Simulation summary

Hf0.952Mo0.048S2 [P-3m1], random alloy by r2SCAN+rVV10 => ΔH_mix 11.4 meV/atom, symmetric Margules parameter W 0.757 eV per shared site, total spin moment per atom 0.03 μ_B/atom, ρ 5.95 g/cm3, (V − V_Vegard)/V_Vegard 0.3 %
TixMn1−xB2 (x = 0.75) [P6/mmm, No. 191], random alloy by DFT (r2SCAN) => ΔH_mix 41.4 meV/atom, symmetric Margules parameter W 0.662 eV per shared site, ρ 4.68 g/cm3, (V − V_Vegard)/V_Vegard 0.9 %
Ba3V1.5As0.5O8 [R-3m, No. 166], random alloy by DFT (r2SCAN) => ΔH_mix -0.5 meV/atom, symmetric Margules parameter W -0.017 eV per shared site, ρ 5.26 g/cm3, (V − V_Vegard)/V_Vegard 0.0 %
Ti0.25Sc0.75Rh3 [Pm-3m], random alloy by DFT (r2SCAN) => ΔH_mix 1.9 meV/atom, symmetric Margules parameter W 0.041 eV per shared site, ρ 10.09 g/cm3, (V − V_Vegard)/V_Vegard 0.0 %
HgxZn1−xTe (x = 0.371) [F-43m, No. 216], random alloy by r2SCAN+rVV10 => ΔH_mix 8.5 meV/atom, symmetric Margules parameter W 0.073 eV per shared site, ρ 6.65 g/cm3, (V − V_Vegard)/V_Vegard -0.4 %
LaRuPt [Fd-3m, No. 227], random alloy by DFT (r2SCAN) => ΔH_mix -54.2 meV/atom, symmetric Margules parameter W -0.325 eV per shared site, ρ 12.44 g/cm3, (V − V_Vegard)/V_Vegard -0.4 %
TixV1−xAu4 (x = 0.75) [I4/m, No. 87], random alloy by DFT (r2SCAN) => ΔH_mix -1.7 meV/atom, symmetric Margules parameter W -0.046 eV per shared site, ρ 16.38 g/cm3, (V − V_Vegard)/V_Vegard -0.2 %
GdTixSc1−xO3 (x = 0.375) [Pnma, No. 62], random alloy by r2SCAN+U => ΔH_mix 4.0 meV/atom, symmetric Margules parameter W 0.085 eV per shared site, total spin moment per atom 1.33 μ_B/atom, ρ 6.80 g/cm3, (V − V_Vegard)/V_Vegard 0.0 %
Ba3V0.5As1.5O8 [R-3m], random alloy by DFT (r2SCAN) => ΔH_mix -0.5 meV/atom, symmetric Margules parameter W -0.018 eV per shared site, ρ 5.47 g/cm3, (V − V_Vegard)/V_Vegard 0.0 %
(LuxBi1−x)2Sn2O7 (x = 0.65) [Fd-3m, No. 227], random alloy by DFT (r2SCAN) => ΔH_mix -1.3 meV/atom, symmetric Margules parameter W -0.031 eV per shared site, ρ 8.46 g/cm3, (V − V_Vegard)/V_Vegard 0.6 %
Ba4GeAs2P2 [P-43n, No. 218], random alloy by r2SCAN+rVV10 => ΔH_mix 1.9 meV/atom, symmetric Margules parameter W 0.017 eV per shared site, ρ 4.76 g/cm3, (V − V_Vegard)/V_Vegard 0.0 %
PbxCa1−xTe (x = 0.486) [Fm-3m, No. 225], random alloy by r2SCAN+rVV10 => ΔH_mix 14.7 meV/atom, symmetric Margules parameter W 0.118 eV per shared site, ρ 6.22 g/cm3, (V − V_Vegard)/V_Vegard 0.6 %